## L12 Ni3Fe (Pm-3m), (111) surface, 8.2 Å film
LDA results
net magnetic moment μ: 1.17 μB per atom

## (110) fct PtFe surface, 5.7 Å thick film
AM05 results
net magnetic moment μ: 1.76 μB per atom

## Hf₄Zr₆AlVN₁₂ (C2)
r²SCAN results
net magnetic moment μ: 0.09 μB per atom

## Ru2FePb (Fm-3m), (110) surface, 6.6 Å film
r²SCAN results
net magnetic moment μ: 1.33 μB per atom

## (001) Co₂AgCu₂ surface (C2/m), 4.3 Å thick film
RPBE results
net magnetic moment μ: 0.79 μB per atom

## Th₂FeReB₈ (Amm2)
r²SCAN results
net magnetic moment μ: 0.21 μB per atom

## PdNi (Pmmn), (100) surface, 8.1 Å film
PBE results
net magnetic moment μ: 0.56 μB per atom

## Ni₂Au (C2/m)
PBE results
net magnetic moment μ: 0.38 μB per atom

## cobalt (Co), (101̄0)-cut slab, ~11 Å thick, outermost Co replaced by Fe
PBE results
net magnetic moment μ: 1.85 μB per atom

## Heusler VMn2Al (Fm-3m)
LDA results
remark: doubtful
net magnetic moment μ: 0.47 μB per atom
observed: saturation moment per atom 0.5 μB (L2_1 Heusler)

## TiSi, (001) film, about 10 Å thick, with Cu for the outermost Si
LDA (VWN) results
net magnetic moment μ: 0.04 μB per atom

## InGaCuO₄ (R3m)
r²SCAN results
net magnetic moment μ: 0.14 μB per atom